Simulation summary

Formula; Space group; Case; Functional; Remark; Result
a-InGaZnO4 (low density, 5.24 g/cc); -; "metal with a share of the trapped electrons at an O vacancy holding one H (charge -1; with two electrons trapped on metals)"; HSE06 ΔSCF on r2SCAN geometries; "not checked against measurements; a learned potential made the glass; without the cell's charged background, about 0.2 eV higher per unit of positive charge; some sites may ionize in a larger cell; most sites are probably less stable than at charge +1"; "Ga 2p binding energy minus its mean value in the defect-free film (averaged over 11 Ga sites) -0.60 eV; minimum Ga 2p core-level binding-energy shift over 11 Ga sites (relative to the Ga mean in the defect-free film) -0.99 eV; Eb(Ga 2p, highest of 11 Ga sites) − Eb(Ga 2p, defect-free film mean) -0.01 eV; Zn 2p binding energy minus its mean value in the defect-free film (averaged over 11 Zn sites) -0.04 eV; minimum Zn 2p core-level binding-energy shift over 11 Zn sites (relative to the Zn mean in the defect-free film) -0.63 eV; Eb(Zn 2p, highest of 11 Zn sites) − Eb(Zn 2p, defect-free film mean) 0.61 eV"
amorphous In-Ga-Zn oxide (In:Ga:Zn = 5:1:3); -; random atom, defect-free; LAK ΔSCF on r2SCAN geometries; "not checked against measurements; a learned potential made the glass"; "mean Ga 2p core-level binding-energy shift over 12 sites (relative to the Ga mean in the defect-free film) -0.08 eV; ΔBE(Ga 2p) relative to the Ga mean in the defect-free film (min of 12 sites) -0.53 eV; Ga 2p core-level binding energy shift relative to the Ga average in the defect-free film (maximum over 12 sites) 0.33 eV; 1σ width of the Ga 2p core-level shift (CLS) distribution for 12 sites 0.26 eV; mean In 3d core-level binding-energy shift over 12 sites (relative to the In mean in the defect-free film) -0.05 eV; ΔBE(In 3d) relative to the In mean in the defect-free film (min of 12 sites) -0.41 eV"
amorphous indium-gallium oxide (1:2 In:Ga); -; "Ga atom (neighbours O at 1.84, 1.85, 1.88, 1.95 and 2.07 Å; nearest metal Ga at 2.84 Å), defect-free, quenched sample 4"; r2SCAN ΔSCF; "not checked against measurements; a learned potential made the glass"; Ga 2p core-level binding energy shift relative to the Ga average in the defect-free film -0.21 eV
zinc-blende GaP; F-43m; Nb on Ga's site, charge +2, atom: Ga with 4 P at 2.35 to 2.43 Å, 3.9 Å from the defect; PBEsol ΔSCF on r2SCAN geometries; "such values missed their lab check, which had only other elements; one k-point can split like atoms by about 0.3 eV; less sure, as charge may have moved towards the hole"; Ga 2p BE shift vs. pristine crystal 0.56 eV
amorphous In-Ga oxide (In:Ga = 1:5); -; "Ga atom (neighbours O at 1.77, 1.87, 1.88 and 2.06 Å; nearest metal Ga at 2.95 Å; 2.31 Å from the defect) at an O vacancy (charge +2; the missing O was bonded to 1 In and 2 Ga; nearest metals Ga at 2.1 Å, Ga at 2.3 Å, In at 2.4 Å, Ga at 3.1 Å and Ga at 3.2 Å)"; r2SCAN ΔSCF; "not checked against measurements; a learned potential made the glass; includes a lasting rearrangement of the glass; without the cell's charged background, about 0.2 eV higher per unit of positive charge"; Ga 2p core-level binding energy shift relative to the Ga average in the defect-free film 0.06 eV
amorphous gallium-zinc oxide (2:1 Ga:Zn); -; "Ga atom (neighbours O at 1.81, 1.83, 1.89 and 1.92 Å; nearest metal Ga at 2.72 Å; 3.09 Å from the defect) at interstitial H (charge +1; as a hydroxyl; nearest metals Zn at 2.3 Å, Ga at 2.4 Å, Zn at 2.8 Å, Ga at 3.0 Å and Ga at 3.1 Å)"; r2SCAN ΔSCF; "not checked against measurements; a learned potential made the glass; without the cell's charged background, about 0.2 eV higher per unit of positive charge"; Ga 2p core-level binding energy shift relative to the Ga average in the defect-free film 0.72 eV
amorphous oxide with a metal composition of In:Ga:Zn = 3:2:1; -; "Ga atom (neighbours O at 1.82, 1.88 and 1.94 Å; H at 1.51 Å; nearest metal Zn at 2.76 Å; 1.51 Å from the defect) at an O vacancy holding two H (charge 0; as two H on metals; the missing O was bonded to 1 In and 2 Ga; nearest metals Ga at 2.1 Å, In at 2.1 Å, Ga at 2.4 Å, Ga at 3.2 Å and In at 3.7 Å)"; LAK ΔSCF on r2SCAN geometries; "not checked against measurements; a learned potential made the glass"; Ga 2p core-level binding energy shift relative to the Ga average in the defect-free film -0.04 eV
amorphous Ga2O3; -; "Ga atom (with a share of the trapped electrons; neighbours O at 1.89, 1.89 and 1.93 Å; nearest metal Ga at 2.54 Å; 4.1 Å from the defect) at interstitial H (charge -1; as a hydroxyl; nearest metals Ga at 2.4 Å, Ga at 2.5 Å, Ga at 2.7 Å, Ga at 2.7 Å and Ga at 2.8 Å)"; r2SCAN ΔSCF; "not checked against measurements; a learned potential made the glass; metals trap two of the electrons; without the cell's charged background, about 0.2 eV higher per unit of positive charge"; Ga 2p core-level binding energy shift relative to the Ga average in the defect-free film -1.01 eV
amorphous gallium-zinc oxide (1:2 Ga:Zn); -; "Ga atom (with a share of the trapped electrons; neighbours O at 1.89, 2.01 and 2.04 Å; nearest metal Zn at 2.61 Å; 1.65 Å from the defect) at an O vacancy holding one H (charge -1; as H on metal; the missing O was bonded to 1 Ga and 3 Zn; nearest metals Ga at 1.7 Å, Zn at 1.9 Å, Zn at 2.1 Å, Zn at 2.3 Å and Ga at 3.5 Å)"; HSE06 ΔSCF on r2SCAN geometries; "not checked against measurements; a learned potential made the glass; metals trap two of the electrons, and in HSE06 such forms are almost never as stable as charge +1; without the cell's charged background, about 0.2 eV higher per unit of positive charge"; Ga 2p core-level binding energy shift relative to the Ga average in the defect-free film -0.48 eV
zincblende GaAs; F-43m; complex formed by N replacing As and an As vacancy, charge +3, atom: Ga with 1 N at 1.97 Å and 2 As at 2.45 Å, 2.0 Å from the defect; r2SCAN ΔSCF; "such values missed their lab check, which had only other elements; one k-point can split like atoms by about 0.3 eV; less sure, as charge may have moved towards the hole"; "Ga 2p BE shift vs. pristine crystal 1.49 eV; core-hole screening component of the gallium 2p XPS chemical shift vs. the defect-free crystal 0.11 eV"
amorphous gallium-zinc oxide (1:1 Ga:Zn); -; "Ga atom (with a share of the trapped electrons; neighbours O at 1.87, 1.92 and 1.93 Å; nearest metal Ga at 2.64 Å; 1.58 Å from the defect) at an O vacancy (charge 0; the missing O was bonded to 3 Ga; nearest metals Ga at 1.6 Å, Ga at 1.7 Å, Ga at 2.4 Å, Zn at 3.0 Å and Zn at 3.4 Å)"; r2SCAN ΔSCF; "not checked against measurements; a learned potential made the glass"; Ga 2p core-level binding energy shift relative to the Ga average in the defect-free film -0.21 eV
amorphous indium-gallium oxide (1:1 In:Ga); -; "metal with a share of the trapped electrons at an O vacancy holding one H (charge -1; with two electrons trapped on metals)"; LAK ΔSCF on r2SCAN geometries; "not checked against measurements; a learned potential made the glass; without the cell's charged background, about 0.2 eV higher per unit of positive charge; some sites may ionize in a larger cell; some sites aren't minima in HSE06; some sites include a lasting rearrangement of the glass; most sites are probably less stable than at charge +1"; "Ga 2p binding energy minus its mean value in the defect-free film (averaged over 24 Ga sites) -0.57 eV; minimum Ga 2p core-level binding-energy shift over 24 Ga sites (relative to the Ga mean in the defect-free film) -1.24 eV; Eb(Ga 2p, highest of 24 Ga sites) − Eb(Ga 2p, defect-free film mean) 0.16 eV; Ga 2p BE shift vs. the defect-free film's Ga mean (average of the 15 sites with 3 O as bonded neighbors) -0.51 eV; Ga 2p BE shift vs. the defect-free film's Ga mean (average of the 6 sites with 4 O as bonded neighbors) -0.77 eV; In 3d binding energy minus its mean value in the defect-free film (averaged over 36 In sites) -0.47 eV"
amorphous oxide with a metal composition of In:Ga:Zn = 1:4:1; -; "Ga atom (neighbours O at 1.83, 1.85, 1.85 and 1.95 Å; nearest metal Ga at 3.07 Å), defect-free, quenched sample 7"; LAK ΔSCF on r2SCAN geometries; "not checked against measurements; a learned potential made the glass"; Ga 2p core-level binding energy shift relative to the Ga average in the defect-free film 0.37 eV
amorphous gallium-zinc oxide (5:1 Ga:Zn); -; "Ga atom (with a share of the trapped electrons; neighbours O at 1.81, 1.98 and 2.02 Å; nearest metal Ga at 2.32 Å; 2.51 Å from the defect) at an O vacancy holding one H (charge -1; as H on metal; the missing O was bonded to 3 Ga; nearest metals Ga at 1.8 Å, Ga at 1.8 Å, Ga at 2.5 Å, Ga at 3.4 Å and Ga at 3.7 Å)"; HSE06 ΔSCF on r2SCAN geometries; "not checked against measurements; a learned potential made the glass; metals trap two of the electrons; without the cell's charged background, about 0.2 eV higher per unit of positive charge"; Ga 2p core-level binding energy shift relative to the Ga average in the defect-free film -0.68 eV
amorphous oxide with a metal composition of In:Ga:Zn = 2:3:1; -; "Ga atom (neighbours O at 1.82, 1.83, 1.84 and 1.88 Å; nearest metal Ga at 3.04 Å; 2.37 Å from the defect) at interstitial H (charge +1; as a hydroxyl; nearest metals Ga at 2.4 Å, In at 2.5 Å, Ga at 2.5 Å, Ga at 2.8 Å and Ga at 3.0 Å)"; LAK ΔSCF on r2SCAN geometries; "not checked against measurements; a learned potential made the glass; includes a lasting rearrangement of the glass; without the cell's charged background, about 0.2 eV higher per unit of positive charge"; Ga 2p core-level binding energy shift relative to the Ga average in the defect-free film 0.16 eV